Simulation summary

At the harmonic transition-state theory on r²SCAN+rVV10//rev-vdW-DF2 level, the splitting of surface-bound C₆H₆ into surface-bound cyclo[CCHCHCHCHCH] and one H adatom on the (110) face of molybdenum (remark: the same calculation in rev-vdW-DF2 missed its lab check on barriers) shows a log10 of the forward rate constant in s⁻¹ at 200 °C of 4.8, a log10 of the forward rate constant in s⁻¹ at 300 °C of 6.3, a log10 of the forward rate constant in s⁻¹ at 400 °C of 7.4, a log10 of the reverse rate constant in s⁻¹ at 300 °C, per site at unit coverages of 6.3 and a log10 γ at 300 °C, γ = reaction probability per gas-surface collision of 0.0. According to harmonic transition-state theory on optB88-vdW//rev-vdW-DF2, the surface reaction COH_ads → CO_ads + H_ads on single-crystal Co(0001) (remark: the same calculation in rev-vdW-DF2 missed its lab check on barriers) has a log10 of the forward rate constant in s⁻¹ at 200 °C of 3.4, a log10 of the forward rate constant in s⁻¹ at 300 °C of 5.1, a log10 of the forward rate constant in s⁻¹ at 400 °C of 6.2 and a log10 of the reverse rate constant in s⁻¹ at 300 °C, per site at unit coverages of -3.7. At the harmonic transition-state theory on RPBE//rev-vdW-DF2 level, the reaction (EtCp)* → cyclo[C(CHCH3)CHCHCHCH]* + H* on Si-terminated CoSi2(111) (remark: the barrier may be too low, as DFT didn't follow the whole path) shows a log10 of the forward rate constant in s⁻¹ at 200 °C of 2.1, a log10 of the forward rate constant in s⁻¹ at 300 °C of 4.0, a log10 of the forward rate constant in s⁻¹ at 400 °C of 5.3 and a log10 of the reverse rate constant in s⁻¹ at 300 °C, per site at unit coverages of 4.3. At the harmonic transition-state theory on r²SCAN+rVV10//rev-vdW-DF2 level, the reaction CO* → C* + O* on Al/Sc-terminated Al3Sc(111) (remark: the same calculation in rev-vdW-DF2 missed its lab check on barriers; no saddle, as the path falls straight to the products) shows a log10 of the forward rate constant in s⁻¹ at 200 °C of 8.8, a log10 of the forward rate constant in s⁻¹ at 300 °C of 9.2, a log10 of the forward rate constant in s⁻¹ at 400 °C of 9.6 and a log10 γ at 300 °C, γ = reaction probability per gas-surface collision of 0.0. At the harmonic transition-state theory on optB88-vdW//rev-vdW-DF2 level, the reaction CCC* → C2* + C* on Ru/Si-terminated CsCl-type RuSi(110) (remark: the same calculation in rev-vdW-DF2 missed its lab check on barriers; the barrier may be too low, as DFT didn't follow the whole path) shows a log10 of the forward rate constant in s⁻¹ at 200 °C of -5.1, a log10 of the forward rate constant in s⁻¹ at 300 °C of -1.8, a log10 of the forward rate constant in s⁻¹ at 400 °C of 0.5 and a log10 of the reverse rate constant in s⁻¹ at 300 °C, per site at unit coverages of -1.1. At the harmonic transition-state theory on RPBE//rev-vdW-DF2 level, the decomposition of adsorbed SiBr₂I₂ to adsorbed SiBrI₂ and adsorbed Br on silicon-terminated TiSi(210) (indexed with b < c < a) (remark: an adsorbate has partly split; an earlier saddle may be higher; it probably has a faster way to split; the saddle is mainly another motion than the bond's breaking) shows a log10 of the forward rate constant in s⁻¹ at 200 °C of 11.7, a log10 of the forward rate constant in s⁻¹ at 300 °C of 11.8 and a log10 of the forward rate constant in s⁻¹ at 400 °C of 11.9. According to harmonic transition-state theory on optB88-vdW//rev-vdW-DF2, the step c-[C(CH₃)(SiCl)CHCHCHCH](ad) → c-[C(CH₃)(Si)CHCHCHCH](ad) + Cl(ad) on the Si-terminated (011) facet of PtSi (b < a < c) (remark: the same calculation in rev-vdW-DF2 missed its lab check on barriers; the surface itself rearranges) has a log10 of the forward rate constant in s⁻¹ at 200 °C of 8.9, a log10 of the forward rate constant in s⁻¹ at 300 °C of 9.6 and a log10 of the forward rate constant in s⁻¹ at 400 °C of 10.0. At the harmonic transition-state theory on rev-vdW-DF2 level, the reaction cyclo[CH(SiH3)CHCHCHCH]* → (Cp)* + SiH3* on Sc/Si-terminated ScSi(010) (axes c < a < b) (remark: this method missed its lab check on barriers; the program warned about an electronic state) shows a log10 of the forward rate constant in s⁻¹ at 200 °C of 9.1, a log10 of the forward rate constant in s⁻¹ at 300 °C of 9.9 and a log10 of the forward rate constant in s⁻¹ at 400 °C of 10.4. At the harmonic transition-state theory on rev-vdW-DF2 level, the reaction Ta((CH3)3CN)(N(CH3)2)2(NH3)* → Ta((CH3)3CN)(N(CH3)2)2* + NH3* on N-terminated ε-TaN(10-11) (remark: this method missed its lab check on barriers) shows a log10 of the forward rate constant in s⁻¹ at 200 °C of 10.2, a log10 of the forward rate constant in s⁻¹ at 300 °C of 10.9, a log10 of the forward rate constant in s⁻¹ at 400 °C of 11.4 and a log10 of the reverse rate constant in s⁻¹ at 300 °C, per site at unit coverages of -3.0. At the harmonic transition-state theory on rev-vdW-DF2 level, Al(C₂H₅)₃I* + TaI₄* → Al(C₂H₅)₂I* + Ta(C₂H₅)I₄* on Al₃Ta(110) (Al termination) (remark: this method missed its lab check on barriers) shows a log10 of the forward rate constant in s⁻¹ at 200 °C, per site at unit coverages of -4.6, a log10 of the forward rate constant in s⁻¹ at 300 °C, per site at unit coverages of -1.8, a log10 of the forward rate constant in s⁻¹ at 400 °C, per site at unit coverages of 0.1 and a log10 of the reverse rate constant in s⁻¹ at 300 °C, per site at unit coverages of 3.1. At the harmonic transition-state theory on optB88-vdW//rev-vdW-DF2 level, H atom transfer from adsorbed HCN to the Si-terminated C54-TiSi₂(111) surface, leaving CN* (remark: the same calculation in rev-vdW-DF2 missed its lab check on barriers) shows a log10 of the forward rate constant in s⁻¹ at 200 °C of -0.6, a log10 of the forward rate constant in s⁻¹ at 300 °C of 1.9, a log10 of the forward rate constant in s⁻¹ at 400 °C of 3.6 and a log10 γ at 300 °C, γ = reaction probability per gas-surface collision of -1.2. According to harmonic transition-state theory on RPBE//rev-vdW-DF2, Ir–F bond breaking in IrF* to yield Ir* and F* on Si-terminated IrSi(011) (crystal axes b < a < c) (remark: the saddle has no imaginary mode on a rigid slab; an earlier saddle may be higher) has a log10 of the forward rate constant in s⁻¹ at 200 °C of 7.0, a log10 of the forward rate constant in s⁻¹ at 300 °C of 7.9, a log10 of the forward rate constant in s⁻¹ at 400 °C of 8.5 and a log10 of the reverse rate constant in s⁻¹ at 300 °C, per site at unit coverages of 0.0. According to harmonic transition-state theory on optB88-vdW//rev-vdW-DF2, the reaction TiNF2* → TiF2* + N* on N/Ti-terminated TiN(100) (remark: the same calculation in rev-vdW-DF2 missed its lab check on barriers) has a log10 of the forward rate constant in s⁻¹ at 200 °C of -17.0, a log10 of the forward rate constant in s⁻¹ at 300 °C of -11.7, a log10 of the forward rate constant in s⁻¹ at 400 °C of -8.0 and a log10 of the reverse rate constant in s⁻¹ at 300 °C, per site at unit coverages of 10.8. According to harmonic transition-state theory on rev-vdW-DF2, the step in which adsorbed CCCCHO and adsorbed O react to give adsorbed CCCCO and adsorbed OH on Ru(10-11) (remark: this method missed its lab check on barriers) has a log10 of the forward rate constant in s⁻¹ at 200 °C, per site at unit coverages of -6.0, a log10 of the forward rate constant in s⁻¹ at 300 °C, per site at unit coverages of -2.5, a log10 of the forward rate constant in s⁻¹ at 400 °C, per site at unit coverages of 0.0 and a log10 of the reverse rate constant in s⁻¹ at 300 °C, per site at unit coverages of 2.6. According to harmonic transition-state theory on r²SCAN+rVV10//rev-vdW-DF2, Rh(CH₂CHCH)(CO)₂* dissociation into Rh(CO)₂* and CH₂CHCH* on the Al/Rh-terminated RhAl(110) surface (remark: the same calculation in rev-vdW-DF2 missed its lab check on barriers; the saddle has no imaginary mode on a rigid slab) has a log10 of the forward rate constant in s⁻¹ at 200 °C of 8.9, a log10 of the forward rate constant in s⁻¹ at 300 °C of 9.5, a log10 of the forward rate constant in s⁻¹ at 400 °C of 10.0 and a log10 of the reverse rate constant in s⁻¹ at 300 °C, per site at unit coverages of 10.0. According to harmonic transition-state theory on r²SCAN+rVV10//rev-vdW-DF2, CO* → C* + O* on CO-precovered Rh(111) (9.9 CO/nm²) (in-plane cell area 1.01 nm²) (remark: the same calculation in rev-vdW-DF2 missed its lab check on clean surfaces' barriers; the slab's lower magnetic state isn't used) has a log10 of the forward rate constant in s⁻¹ at 200 °C of -23.9, a log10 of the forward rate constant in s⁻¹ at 300 °C of -17.5, a log10 of the forward rate constant in s⁻¹ at 400 °C of -13.0, a log10 of the reverse rate constant in s⁻¹ at 300 °C, per site at unit coverages of -3.4 and a log10(reaction probability per collision from the gas) at 300 °C, site blocking by the layer ignored of -18.9. According to harmonic transition-state theory on rev-vdW-DF2, Al(C₂H₅)₃Cl* + Ti(CH₃)Cl₂* → Al(C₂H₅)₂Cl* + Ti(C₂H₅)(CH₃)Cl₂* on Al₃Ti(110) (Al termination) (remark: this method missed its lab check on barriers; the saddle is only one stage's, and another may be higher; the barrier may be too low, as DFT didn't follow the whole path; DFT didn't follow the whole path) has a log10 of the forward rate constant in s⁻¹ at 200 °C, per site at unit coverages of 6.5, a log10 of the forward rate constant in s⁻¹ at 300 °C, per site at unit coverages of 7.4, a log10 of the forward rate constant in s⁻¹ at 400 °C, per site at unit coverages of 8.0 and a log10 of the reverse rate constant in s⁻¹ at 300 °C, per site at unit coverages of 3.3. At the harmonic transition-state theory on optB88-vdW//rev-vdW-DF2 level, the surface reaction MoNCl(ads) → MoN(ads) + Cl(ads) on the Mo/N-terminated (001) plane of β-Mo₂N (remark: the same calculation in rev-vdW-DF2 missed its lab check on barriers; the saddle has no imaginary mode on a rigid slab) shows a log10 of the forward rate constant in s⁻¹ at 200 °C of 5.1, a log10 of the forward rate constant in s⁻¹ at 300 °C of 6.4, a log10 of the forward rate constant in s⁻¹ at 400 °C of 7.3 and a log10 of the reverse rate constant in s⁻¹ at 300 °C, per site at unit coverages of 11.4. At the harmonic transition-state theory on r²SCAN+rVV10//rev-vdW-DF2 level, the reaction Si3H8* → SiH3SiH2SiH2* + H* on Si-terminated Mo3Si(110) (remark: the same calculation in rev-vdW-DF2 missed its lab check on barriers; it probably has a faster way to split) shows a log10 of the forward rate constant in s⁻¹ at 200 °C of 11.6, a log10 of the forward rate constant in s⁻¹ at 300 °C of 12.0, a log10 of the forward rate constant in s⁻¹ at 400 °C of 12.2 and a log10 γ at 300 °C, γ = reaction probability per gas-surface collision of 0.0. At the harmonic transition-state theory on r²SCAN+rVV10//rev-vdW-DF2 level, the reaction Co(NO)* → Co* + NO* on Co/Si-terminated CoSi(100) precovered with 15.4 Si per nm² (1.17 nm² cell) (remark: the same calculation in rev-vdW-DF2 missed its lab check on clean surfaces' barriers; the surface itself rearranges; the energy of spin polarization is rev-vdW-DF2's; the program warned about an electronic state; the layer rearranges into a higher form than its reference, and a lower one may exist; the slab's lower magnetic state isn't used) shows a log10 of the forward rate constant in s⁻¹ at 200 °C of 3.9, a log10 of the forward rate constant in s⁻¹ at 300 °C of 5.6 and a log10 of the forward rate constant in s⁻¹ at 400 °C of 6.7. At the harmonic transition-state theory on rev-vdW-DF2 level, the reaction CH3C(CH2)CH3* + O* → CH3C(CH2)CH2* + OH* on W(110) (remark: this method missed its lab check on barriers) shows a log10 of the forward rate constant in s⁻¹ at 200 °C, per site at unit coverages of -0.6, a log10 of the forward rate constant in s⁻¹ at 300 °C, per site at unit coverages of 1.7, a log10 of the forward rate constant in s⁻¹ at 400 °C, per site at unit coverages of 3.3 and a log10 of the reverse rate constant in s⁻¹ at 300 °C, per site at unit coverages of 5.2. According to harmonic transition-state theory on optB88-vdW//rev-vdW-DF2, COOH* dissociation into CO* and OH* on the Ni/Si-terminated NiSi(111) surface (remark: the same calculation in rev-vdW-DF2 missed its lab check on barriers) has a log10 of the forward rate constant in s⁻¹ at 200 °C of 8.0, a log10 of the forward rate constant in s⁻¹ at 300 °C of 9.0, a log10 of the forward rate constant in s⁻¹ at 400 °C of 9.7 and a log10 of the reverse rate constant in s⁻¹ at 300 °C, per site at unit coverages of 0.2. According to harmonic transition-state theory on r²SCAN+rVV10//rev-vdW-DF2, splitting of Al(CH₃)₂Cl* into co-products Al(CH₃)Cl* and CH₃* on the (111) face of nickel (remark: the same calculation in rev-vdW-DF2 missed its lab check on barriers; a bond is so stretched that an adsorbate may be little more than its pieces; a pose with a barely broken bond is lower; it probably has a faster way to split) has a log10 of the forward rate constant in s⁻¹ at 200 °C of 12.6, a log10 of the forward rate constant in s⁻¹ at 300 °C of 12.5 and a log10 of the forward rate constant in s⁻¹ at 400 °C of 12.4. At the harmonic transition-state theory on optB88-vdW//rev-vdW-DF2 level, the loss of the acac ligand from Al(acac)Cl₂* yielding AlCl₂* + acac* on the Al/Ir termination of IrAl(110) (acac: acetylacetonate) (remark: the same calculation in rev-vdW-DF2 missed its lab check on barriers) shows a log10 of the forward rate constant in s⁻¹ at 200 °C of 4.1, a log10 of the forward rate constant in s⁻¹ at 300 °C of 6.0, a log10 of the forward rate constant in s⁻¹ at 400 °C of 7.3, a log10 of the reverse rate constant in s⁻¹ at 300 °C, per site at unit coverages of 9.2 and a log10 γ at 300 °C, γ = reaction probability per gas-surface collision of -0.1. At the harmonic transition-state theory on r²SCAN+rVV10//rev-vdW-DF2 level, the reaction CH3C(CH)(CH3)NH2* → CH3C(C)(CH3)NH2* + H* on Ir(111) (remark: the same calculation in rev-vdW-DF2 missed its lab check on barriers) shows a log10 of the forward rate constant in s⁻¹ at 200 °C of 9.9, a log10 of the forward rate constant in s⁻¹ at 300 °C of 10.5, a log10 of the forward rate constant in s⁻¹ at 400 °C of 10.9 and a log10 of the reverse rate constant in s⁻¹ at 300 °C, per site at unit coverages of 7.2. According to harmonic transition-state theory on optB88-vdW//rev-vdW-DF2, splitting of chemisorbed Al(CH₃) into a aluminum adatom and adsorbed CH₃ on NiAl(110) with a mixed aluminum/nickel termination (remark: the same calculation in rev-vdW-DF2 missed its lab check on barriers) has a log10 of the forward rate constant in s⁻¹ at 200 °C of -3.3, a log10 of the forward rate constant in s⁻¹ at 300 °C of -0.6, a log10 of the forward rate constant in s⁻¹ at 400 °C of 1.3 and a log10 of the reverse rate constant in s⁻¹ at 300 °C, per site at unit coverages of 12.0. At the harmonic transition-state theory on optB88-vdW//rev-vdW-DF2 level, MoH(ads) + H(ads) → Mo(ads) + H₂(ads) on Si-terminated Mo₅Si₃(110) (remark: the same calculation in rev-vdW-DF2 missed its lab check on barriers; only an estimate, as no saddle converged) shows a log10 of the forward rate constant in s⁻¹ at 200 °C, per site at unit coverages of 2.5, a log10 of the forward rate constant in s⁻¹ at 300 °C, per site at unit coverages of 4.4, a log10 of the forward rate constant in s⁻¹ at 400 °C, per site at unit coverages of 5.8 and a log10 of the reverse rate constant in s⁻¹ at 300 °C, per site at unit coverages of 10.0. According to harmonic transition-state theory on RPBE//rev-vdW-DF2, Co(CH₃N(CH₂)CH₂CH₂N(CH₃)CH₃)* → Co* + CH₃N(CH₂)CH₂CH₂N(CH₃)CH₃* over the Al/Co-terminated CoAl (110) surface (remark: the program warned about an electronic state; DFT didn't follow the whole path; the saddle is mainly another motion than the bond's breaking) has a log10 of the forward rate constant in s⁻¹ at 200 °C of -0.1, a log10 of the forward rate constant in s⁻¹ at 300 °C of 2.3 and a log10 of the forward rate constant in s⁻¹ at 400 °C of 4.0. According to harmonic transition-state theory on rev-vdW-DF2, the splitting of cyclo[CCHCHCHCHCH] into cyclo[CCCHCHCHCH] and atomic hydrogen on silicon-terminated tetragonal WSi₂(112) (all species adsorbed) (remark: this method missed its lab check on barriers) has a log10 of the forward rate constant in s⁻¹ at 200 °C of -3.0, a log10 of the forward rate constant in s⁻¹ at 300 °C of -0.3, a log10 of the forward rate constant in s⁻¹ at 400 °C of 1.6 and a log10 of the reverse rate constant in s⁻¹ at 300 °C, per site at unit coverages of 1.0.